La2CoGaBi (P4/mmm); r²SCAN+rVV10; Bader volume averaged over La sites: 23.7 Å³; Bader volume averaged over Co sites: 17.1 Å³; Bader volume averaged over Ga sites: 22.0 Å³; Bader volume averaged over Bi sites: 42.1 Å³
RbGaZrBr6 (P-31c); r²SCAN+rVV10; formation energy from the elements: -1.44 eV per atom